Calculated properties

formula  case  functional  remark  result
O vacancy in the vicinity of the a-InGaZnO4/a-SiO2 interface (model no. 2)  with the Fermi level at the a-InGaZnO4 VBM and O2 molecules as reference state, 6.6 Å into a-InGaZnO4 from interface 1, bonds to 3 gallium and 1 indium  DFT (r2SCAN)  one site in one model; a nearby site is lower; a lower state of another sort isn't counted; a lower structure may be missing; not checked against measurements  formation energy (charge +2) 2.14 eV
CHOH adsorbed on Rh(111) precovered with 6.0 CO per nm²  1.01 nm² cell  optB88-vdW//rev-vdW-DF2  the same calculation in rev-vdW-DF2 missed its lab check on clean surfaces  formation energy (against CH4(g), H2O(g) and H2(g)) 1.01 eV; change in adsorption energy from the clean surface (positive if weaker) -0.20 eV
CH2C(CH2)OH_ads on iridium (111)  -  r2SCAN+rVV10//rev-vdW-DF2  the same calculation in rev-vdW-DF2 missed its lab check  formation energy (against CH4(g), H2O(g) and H2(g)) 2.12 eV
ZnCl adsorbed on Cu(111)  -  optB88-vdW//rev-vdW-DF2  the same calculation in rev-vdW-DF2 missed its lab check  formation energy (against Zn(s), HCl(g) and H2(g)) -1.33 eV
CH3CHCHC adsorbed on Ni(111)  -  optB88-vdW//rev-vdW-DF2  the same calculation in rev-vdW-DF2 missed its lab check  formation energy (against CH4(g) and H2(g)) 3.59 eV
atomic titanium adsorbed on Al-terminated Al3Ti(110)  -  rev-vdW-DF2  this method missed its lab check  formation energy (against Ti(s)) 0.80 eV
W(CO)5_ads on tungsten (110)  -  RPBE//rev-vdW-DF2  the same calculation in rev-vdW-DF2 missed its lab check  formation energy (against W(s), CH4(g), H2O(g) and H2(g)) 7.20 eV
V_O near the a-Al2O3/bixbyite-In2O3(001) interface  1.9 Å into the amorphous Al2O3 from interface 1, at a site bonded to 3 Al, Fermi level at the VBM of bixbyite In2O3, against O2 molecules  DFT (r2SCAN)  one site in one model; not checked against measurements  formation energy (charge 0) 6.14 eV
cyclo[C(CHCH3)CCHCHCH](ads) on NiSi(111), Ni/Si-terminated  -  optB88-vdW//rev-vdW-DF2  the same calculation in rev-vdW-DF2 missed its lab check  formation energy (against CH4(g) and H2(g)) 6.23 eV
F on O's site in amorphous In-Ga-Zn oxide (In:Ga:Zn = 1:4:1)  at an O site originally bonded to Ga at 1.83 Å, Ga at 1.87 Å, Ga at 1.97 Å, Fermi level at the conduction band minimum, against ½F2 and ½O2  hybrid DFT (HSE06)  a learned potential made the glass; not checked against measurements; one site in one model; the ion has left its site, so it's more like an interstitial near a neutral vacancy  formation energy (charge -1) 0.76 eV
fluorine substituting for oxygen in amorphous gallium zinc oxide with Ga:Zn = 1:5  for E_F at the conduction band minimum and ½F2 and ½O2 reservoirs, at the oxygen site formerly bound to gallium at 1.80 and 1.82 Å and zinc at 1.96 Å  HISS  a learned potential made the glass; not checked against measurements; one site in one model; the ion has left its site, so it's more like an interstitial near a neutral vacancy  formation energy (charge -1) 0.30 eV
CHCHCHCCH on Si-terminated MnP-type RhSi(011), axes b < a < c  -  rev-vdW-DF2  this method missed its lab check  formation energy (against CH4(g) and H2(g)) 6.21 eV
CF2 adsorbed on Ru(0001) precovered with 3.9 C per nm²  1.02 nm² cell  optB88-vdW//rev-vdW-DF2  the same calculation in rev-vdW-DF2 missed its lab check on clean surfaces; the search may have missed a lower arrangement of the layer  formation energy (against HF(g), CH4(g) and H2(g)) 1.99 eV; change in adsorption energy from the clean surface (positive if weaker) 0.08 eV
substitutional N at the O site in a-InGaZnO with In:Ga:Zn = 2:3:1  average over sites, Fermi energy at the conduction band bottom, with respect to ½N2 and ½O2  DD-PBE0  a learned potential made the glass; not checked against measurements, and a related check on crystals missed; a single hole may be bound too weakly  formation energy (charge 0) 4.75 eV
defect of charge +2 consisting of holes self-trapped as a peroxide in an amorphous oxide of indium, gallium and zinc in the atomic ratio 2:1:2  on atoms within a few Å of an O site at the top of the valence band, originally bonded to Zn at 1.91 Å, Zn at 1.95 Å, In at 2.04 Å, Zn at 2.22 Å, Fermi level at the conduction band minimum, against the perfect film  HISS  a learned potential made the glass; not checked against measurements, and a related check on crystals missed; one site in one model  formation energy (charge +2) 4.54 eV
Co(CH3NC(CH2)NCH3) adsorbed on Si-terminated CoSi2(111)  -  optB88-vdW//rev-vdW-DF2  the same calculation in rev-vdW-DF2 missed its lab check  formation energy (against Co(s), CH4(g), NH3(g) and H2(g)) 3.60 eV
V_O+2H complex in a-GaZnO (Ga:Zn = 1:1)  average over sites, Fermi energy at the conduction band bottom, with respect to ½O2 and ½H2  HSE06 (relaxed in HSE06)  a learned potential made the glass; not checked against measurements  formation energy (charge +2) 4.11 eV; formation energy (charge 0) 4.01 eV
hydrogen-occupied oxygen vacancy (one H) in a-In-Ga-Zn-O, metal atomic ratio In:Ga:Zn = 1:3:6  mean across 8 sites, each next to 1 Ga and 3 Zn, Fermi level at the bottom of the conduction band, with respect to ½O2 and ½H2  hybrid DFT (HSE06)  a learned potential made the glass; not checked against measurements; some of its traps are shallow in r2SCAN, and may ionise in a larger cell  formation energy (charge -1) 4.43 eV
SiF2I on Co/Si-terminated CoSi(100)  -  optB88-vdW//rev-vdW-DF2  the same calculation in rev-vdW-DF2 missed its lab check  formation energy (against HF(g), SiH4(g), HI(g) and H2(g)) -5.10 eV
Mo(NH3)Cl adsorbate on the mixed molybdenum/nitrogen termination of beta-Mo2N(001)  -  r2SCAN+rVV10//rev-vdW-DF2  the same calculation in rev-vdW-DF2 missed its lab check  formation energy (against Mo(s), HCl(g), NH3(g) and H2(g)) -1.74 eV
SiH2CH3 adsorbed on Si-terminated ZrSi2(021) (axes c < a < b)  -  rev-vdW-DF2  this method missed its lab check  formation energy (against CH4(g), SiH4(g) and H2(g)) -1.01 eV
fluorine interstitial (F_i) in low-density amorphous InGaZnO4, density 5.53 g/cc  site of a threefold-coordinated fluoride anion at charge -1, F bound to Zn at 1.92 and 2.02 Å and In at 2.39 Å, E_F at the bottom of the conduction band, ½F2 reference  DFT (r2SCAN)  a learned potential made the glass; not checked against measurements; one site in one model  formation energy (charge -1) -3.43 eV
CH3O_ads on molybdenum (110)  -  RPBE//rev-vdW-DF2  the same calculation in rev-vdW-DF2 missed its lab check  formation energy (against CH4(g), H2O(g) and H2(g)) 0.31 eV
CH3C(O)NCH_ads on cobalt (0001)  -  r2SCAN+rVV10//rev-vdW-DF2  the same calculation in rev-vdW-DF2 missed its lab check  formation energy (against CH4(g), NH3(g), H2O(g) and H2(g)) 3.77 eV
(O2)_i in amorphous In–Ga–Zn–O (In:Ga:Zn = 3:1:2)  at the edge of a void, where it stays an S = 1 O2 molecule at net charge 0, neither O attached to a metal, electron chemical potential at the CBM, O2 gas reservoir  DFT (r2SCAN)  a learned potential made the glass; not checked against measurements, and a related check on crystals missed; without dispersion; one site in one model; in a larger cell the conduction band may take its electrons  formation energy (charge -2) 0.60 eV
interstitial C at the interfaces of SiO2 with both polar surfaces of 4H-SiC  4.2 Å into the 4H-SiC from interface 1, the Si face, (0001), of 4H-SiC against SiO2, bonded to 1 C + 2 Si at charge +2, bonded to 1 C + 3 Si at charge -2, Fermi level at the VBM of 4H-SiC, against graphite  DFT (r2SCAN)  one site in one model; a lower state of another sort isn't counted; not checked against measurements  formation energy (charge +1) 4.72 eV; formation energy (charge 0) 5.85 eV
CH3CH2CH2 adsorbed on N-terminated ε-TaN(10-11)  -  rev-vdW-DF2  this method missed its lab check  formation energy (against CH4(g) and H2(g)) 0.64 eV
AlHI on Al/Sc-terminated Al3Sc(111)  -  optB88-vdW//rev-vdW-DF2  the same calculation in rev-vdW-DF2 missed its lab check  formation energy (against Al(s) and HI(g)) -2.08 eV
F on O's site in amorphous In-Zn oxide (In:Zn = 5:1)  at an O site originally bonded to In at 2.09 Å, In at 2.10 Å, In at 2.16 Å, Fermi level at the conduction band minimum, against ½F2 and ½O2  HSE06 (relaxed in HSE06)  a learned potential made the glass; not checked against measurements; one site in one model; may include the glass's own relaxation; the ion has left its site, so it's more like an interstitial near a neutral vacancy  formation energy (charge -1) 0.85 eV
BBB adsorbed on Si-terminated PtSi(011) (axes b < a < c)  -  rev-vdW-DF2  this method missed its lab check  formation energy (against BH3(g) and H2(g)) -0.63 eV
interstitial H near the interface of SiO2 on the polar faces of GaN  2.4 Å into the amorphous SiO2 from interface 2, the N face, (000-1), of GaN against SiO2, bonded to 1 O at charge +1, bonded to 1 Ga at charge -1, Fermi level at the VBM of GaN, against H2 molecules  HISS  one site in one model; its depth differs with its charge; not checked against measurements  formation energy (charge -1) 3.95 eV
self-trapped holes (a peroxide at charge +2) in amorphous In-Ga-Zn oxide (In:Ga:Zn = 5:1:6)  on atoms within a few Å of an O site at the top of the valence band, originally bonded to Ga at 1.90 Å, Zn at 1.95 Å, Zn at 2.07 Å, In at 2.33 Å, Fermi level at the conduction band minimum, against the perfect film  DFT (r2SCAN)  a learned potential made the glass; not checked against measurements, and a related check on crystals missed; one site in one model; the holes would rather be in the valence band  formation energy (charge +2) 2.58 eV